DFT results

Q: What does MACE-MPA-0 (machine-learned potential) give for the (001) surface of Rh3Ni2CuAl6 (C2/m) (18.7 Å film)?
A: The surface energy is 1.53 J/m².

Task: estimate the r2SCAN+D3(BJ) result for a freestanding sheet of Pd5SnSe2 (I4/mmm, no. 139) (layer count 1).
Answer: mean distance to the nearest neighbour 2.572 Å, height between the outermost atoms 6.975 Å and lattice constant a 3.980 Å

Q: What does PBEsol+D3 give for a neutral native Ba interstitial in Ba2Ga3Si (P-6m2, no. 187) (supercell of 24 atoms)?
A: The density of states within about 0.4 eV of the Fermi level is 0.480 states/eV per atom.

Q: What does DFT (LDA) give for YScAlN3 (Cm) (remark: doubtful: it includes the strain energy of another functional's geometry)?
A: The energy of mixing from Sc2AlN3 and Y2AlN3 in the C2/m structure is 51.52 meV/atom.

Task: estimate the SevenNet-l3i5 (machine-learned potential) result for ordered Co2Si0.25Ge0.75 (Pm, no. 6).
Answer: volume 11.4 Å³ per atom

Q: What does PET-OMat-S (machine-learned potential) give for Fe2Co5Pt (R3m, no. 160)?
A: The elastic constant C44 is 42.56 GPa and the Poisson's ratio (Hill average) is 0.363.

Q: What does r2SCAN+SOC give for the CaLa2Pt2 (101) surface (P4/mbm, no. 127) (14.4 Å thick)?
A: The density of states within about 0.2 eV of the Fermi level is 0.829 states/eV per atom.

Q: What does DFT-HSE06 give for an Al-for-Zn substitution (8-fold site) in CaCu2Zn9 (P6/mmm, no. 191) (1 out of 27) (remark: doubtful: it includes the strain energy of another functional's geometry)?
A: The substitution energy is -0.21 eV.

Q: What does DFT-r2SCAN give for the (10-10) surface of Sc2Ni3Zn (P63/mmc) (12.9 Å film)?
A: The mean distance to the nearest neighbour is 2.510 Å, the distance between the film's outermost nuclei is 11.57 Å and the shortest distance between two atoms is 2.305 Å.

Task: estimate the DFT-r2SCAN result for Pd3PtZn2 (P4/mmm, no. 123).
Answer: density of states within about 0.4 eV of the Fermi level 0.577 states/eV per atom, shear modulus (Hill average) 61.70 GPa, Young's modulus (Hill average) 166.3 GPa, elastic constant C11 267.8 GPa, elastic constant C12 114.3 GPa and elastic constant C13 165.7 GPa

Task: estimate the DFT-r2SCAN result for Sr2MgIr4Ge3 (P-4m2).
Answer: lattice constant a 4.229 Å and lattice constant c 10.60 Å

Q: What does DFT-r2SCAN give for a neutral Si vacancy defect (site 2 of 5) in Ge4Si5C3 (P3m1, no. 156) (supercell of 48 atoms)?
A: The density of states within about 0.4 eV of the Fermi level is 0.163 states/eV per atom.

Q: What does BEEF-vdW give for the RbLiZnO2 (100) surface (C2/m, no. 12) (14.3 Å thick) (remark: doubtful: it includes the strain energy of another functional's geometry)?
A: The surface energy is 0.57 J/m².

Task: estimate the MACE-MPA-0 (machine-learned potential) result for Mn2FeCo (R3m, no. 160).
Answer: volume 10.9 Å³ per atom

Task: estimate the LDA+U result for a Sc-for-Ba substitution in BaNiO3 (P63mc, no. 186) (1 out of 6).
Answer: net spin moment of the cell 1.001 μB and largest spin moment on one atom 0.510 μB

Task: estimate the DFT-r2SCAN result for the ordered CdS0.4Se0.6 (100) surface (C2, no. 5) (18.9 Å thick).
Answer: electron affinity 4.99 eV

Task: estimate the DFT-HSE06 result for a Bi-for-Te substitution in RbGdTe4 (P4/nbm, no. 125) (1 out of 16) (remark: doubtful).
Answer: net spin moment of the cell 28 μB and largest spin moment on one atom 6.906 μB

Task: estimate the r2SCANh result for a P-for-Se substitution (4-fold site) in Sr2SnSe4 (Ama2, no. 40) (1 out of 16) (remark: doubtful).
Answer: calculated widest gap near the Fermi level 1.202 eV

Q: What does DFT-PBEsol give for the IrRhGe4 (110) surface (I41/amd, no. 141) (6.2 Å thick)?
A: The work function is 4.63 eV.

Q: What does HSE12 give for a freestanding sheet of InGaSe3 (P21/m, no. 11) (layer count 1)?
A: The calculated smallest direct gap is 2.215 eV.

Task: estimate the r2SCAN+D3(BJ)-ATM result for a neutral Al antisite on the Sb site in Fr2AlSb2 (C2/c, no. 15) (supercell of 30 atoms).
Answer: density of states within about 0.4 eV of the Fermi level 0.543 states/eV per atom

Q: What does TM give for a Te-for-P substitution in TaCo2P2 (P-3m1, no. 164) (1 out of 12)?
A: The density of states within about 0.4 eV of the Fermi level is 0.612 states/eV per atom.

Q: What does v2-sregTM give for the (100) surface of CoAgAl2 (I-4m2) (11.0 Å film)?
A: The density of states within about 0.2 eV of the Fermi level is 0.375 states/eV per atom.

Q: What does N12 give for ordered NaLuSe1.25S0.75 (Cm, no. 8) (remark: doubtful: it includes the strain energy of another functional's geometry)?
A: The formation energy is -1.58 eV per atom.

Q: What does r2SCAN+rVV10 give for a neutral P-on-Ge antisite in PbGeP2O8 (C2/c) (48-atom cell)?
A: The net spin moment of the cell is 1 μB and the largest spin moment on one atom is 0.293 μB.

Q: What does WC give for Ca2Zn2S3O (Pmm2, no. 25)?
A: The formation energy is -1.51 eV per atom.

Task: estimate the DFT-HSE06 result for ordered MnSi0.25Ge0.75 (R3, no. 146) (remark: doubtful: it includes the strain energy of another functional's geometry).
Answer: energy of mixing from MnSi and MnGe in the P213 structure 54.50 meV/atom

Task: estimate the DFT-PBEsol result for the HgIn4P4S (11-20) surface (R3m, no. 160) (8.3 Å thick).
Answer: electron affinity 4.12 eV

Q: What does r2SCAN+rVV10 give for ordered Zn0.75Cd0.25S0.25Se0.5Te0.25 (Ima2, no. 46) (remark: doubtful: it includes the strain energy of another functional's geometry)?
A: The energy of mixing from Cd4SSe2Te and Zn4SSe2Te in the Amm2 structure is 13.88 meV/atom.

Q: What does DFT-PBEsol give for the Tb2B2C3 (100) surface (Cmmm, no. 65) (6.6 Å thick)?
A: The surface energy is 1.79 J/m².

Task: estimate the DFT-HSE06 result for a freestanding sheet of ZrReSe4 (C2/m, no. 12) (thickness of 2 layers).
Answer: calculated band gap 0.00 eV

Q: What does DFT-PBEsol give for the Cu2SnBi (10-10) surface (P-3m1, no. 164) (7.3 Å thick)?
A: The surface energy is 0.67 J/m².